Calculated properties

With B2GP-PLYP-D3(BJ)//ωB97X-D3(BJ), we obtain for the gas-phase dissociative electron attachment e⁻ + Ni(OMe)2 → Ni(OMe) + OCH3⁻ (remark: not checked against measurements; spin-contaminated; an electronic state is unsure) a minimum energy thermochemically required for the reaction at 0 K of 2.50 eV.
Calculations on NiCp2 adsorbed on α-cristobalite SiO2(101) with 2.4 OSiMe3 and 2.4 OH per nm² (coverage 0.61 per nm², reacted: NiC11H13 (with CH3 from the surface, on Si), 2 Ni-C bonds opened) with ωB97M-V//r2SCAN+rVV10 (remark: not checked against measurements; one of several forms of this termination; other products may be lower) yield a reactive adsorption energy relative to the gas-phase molecule (negative = exothermic) of -0.23 eV.
Calculations on the reaction [C6H5S]* + MoCl5 → Cl* + [C6H5S]MoCl4 at a full inhibitor layer of benzenethiol (bound by PhSH + NH2* → C6H5S* + NH3; 3.4 per nm²), less one molecule per cell, on amorphous Si3N4 with surface densities of 4.3 NH2 and 4.3 NH per nm² (surface cell area 1.16 nm²) with optB88-vdW//r2SCAN+rVV10 (remark: not checked against measurements; its edge-sharing tetrahedra may be unusually reactive; its electronic state is in doubt; one patch of a glass that a learned potential made; the slab has a lower form) yield a reaction energy from the separated reactants to the adsorbed products of -1.63 eV.
Calculations on gaseous MoCl(CO)⁺ (quintet, cation of: carbonylchloromolybdenum) with ωB97X-D3(BJ) yield a Mo–Cl separation of 2.209 Å, a Mo–C separation of 2.144 Å and an angle C-Mo-Cl of 97 deg.
Calculations on a shorted capacitor of tetragonal (P4mm) PbZr0.5Ti0.5O3 (001) between NiO2-ended LaNiO3(001) electrodes (17 cation planes thick, ending in PbO, ordered alloy, cubic perovskite LaNiO3 strained to fit the film, abrupt single-domain model) with PBEsol with a finer k-mesh on r2SCAN+rVV10 geometries (remark: the same calculation in r2SCAN+rVV10 missed its lab check; the electrode is strained by up to 5.1%; sensitive to spin; carriers spilled into the film in r2SCAN+rVV10, so barriers and fields reflect a pinned band edge, not the interface; includes any change in the interface's bonding) yield a ferroelectric modulation of the electron barrier height (polarisation away from minus towards the electrode) of 1.10 eV.
With r2SCAN+rVV10 on rev-vdW-DF2 geometries, we obtain for an ordered monolayer of the alkyne C10H18 (R-C≡CH → RCC* + ½ H2, R = octyl) on bare (110)-oriented molybdenum surface (molecules packed at 4.77 per nm², 1 to a cell) (remark: not checked against measurements) a per-molecule reaction energy ΔE_r (from the uncoated surface and gaseous reactant, ΔE_r < 0 favorable) of -4.24 eV and a φ (uncoated substrate) of 4.76 eV.
Calculations on gaseous CoOCl (name: chlorooxocobalt) with ωB97X-D3(BJ) yield a Hirshfeld charge q(Co) of 0.57 e, a Hirshfeld charge q(O) of -0.29 e, a Hirshfeld charge q(Cl) of -0.28 e, a Hirshfeld spin population on the Co atom of 2.90, a Hirshfeld spin population on the O atom of 1.00 and a Hirshfeld spin population on the Cl atom of 0.10.
Calculations on CHFBr2⁻(g, loosely bound complex) → CHFBr⁻(g) + Br(g) with ωB97M-V//ωB97X-D3(BJ) (remark: not checked against measurements) yield an E_diss at 0 K of 2.35 eV.
Calculations on germanium at the arsenic position (Ge_As) in c-boron arsenide with r2SCAN with HSE06 band edges (remark: this method missed its lab check) yield a maximum stable charge state, q_max of 0.00 e and a minimum stable charge state of -1 e.
Calculations on the polar Pca2₁ phase of HfO2 with 12.5 cat.% Nb and N on 6.25% of anion sites (fully relaxed, one Hf28Nb4O60N4 special quasirandom structure (SQS), single-domain, x_1 along the long axis and x_3 along P, with P referenced to fluorite) with DFT (PBEsol) (remark: not checked against measurements) yield an elastic modulus C11 of 391 GPa, an elastic modulus C22 of 403 GPa, an elastic modulus C33 of 399 GPa, an elastic modulus C23 of 136 GPa, an elastic modulus C13 of 118 GPa and an elastic modulus C12 of 150 GPa.
Calculations on the H-transfer step from adsorbed CH3C to the Ir(111) surface, CH3C* → CH2C* + H* with harmonic transition-state theory on r2SCAN+rVV10//rev-vdW-DF2 (remark: the same calculation in rev-vdW-DF2 missed its lab check on barriers) yield a log10 of the forward rate constant in s⁻¹ at 200 °C of 4.8, a log10 of the forward rate constant in s⁻¹ at 300 °C of 6.2, a log10 of the forward rate constant in s⁻¹ at 400 °C of 7.1 and a log10(k_rev/s⁻¹) at 300 °C, per site at unit coverages of 6.4.
Calculations on a single F-for-O substitution in an amorphous oxide with cation composition In:Ga:Zn = 5:1:6 (O site with Ga–O = 1.90 Å, Zn–O = 1.97, 2.12 Å and In–O = 2.11 Å before defect formation) with DFT (r2SCAN) (remark: a learned potential made the glass; not checked against measurements; one site in one model; in a larger cell the conduction band may take its electrons; includes a lasting rearrangement of the glass) yield a (-/+) charge transition level below the CBM of -1.35 eV.
Calculations on a periodic (111) heterostructure of alternating SrTiO3 and LaAlO3 perovskite layers (period of 3 + 1 cation planes, relaxed to zero stress, space group P1, axes a_pc ≤ b_pc ≤ c_pc) with DFT (PBEsol) (remark: not checked against measurements; the cell is polar, so this may be a frozen ferroelectric's response; omits the quantum motion that keeps real SrTiO3 non-polar) yield a point-charge polarization with formal ionic charges of 5.6 μC cm⁻².
With rev-vdW-DF2, we obtain for Al(CH3)2F on the Al/Ir-terminated (110) surface of IrAl (remark: this method missed its lab check on binding energies) a harmonic free energy of adsorption at 10 Pa and 200 °C of -0.59 eV, a harmonic free energy of adsorption at 10 Pa and 300 °C of -0.30 eV and a harmonic free energy of adsorption at 10 Pa and 400 °C of -0.01 eV.
With RPBE on rescaled r2SCAN geometries, we obtain for the bound vacancy–boron pair in copper (Fm-3m) (B adjacent to 12 Cu) (remark: not checked against measurements) a binding energy of interstitial boron to the vacancy excluding ZPE (positive for attraction) of 0.58 eV and a vacancy trap binding energy for the boron interstitial (attraction positive, r2SCAN ZPVE included) of 0.67 eV.
Calculations on an O atom (bonded to 1 In, 1 Ga and 1 Zn at 1.84 to 2.08 Å) in a-InGaZnO4 (cooling rate 270 K/ps) (undefected host, quenched structure no. 6) with DFT (r2SCAN) (remark: such values missed their lab check; a learned potential made the glass) yield a ¹⁷O quadrupole coupling constant (C_Q) of 4.36 MHz and a quadrupolar asymmetry parameter η_Q of 0.33.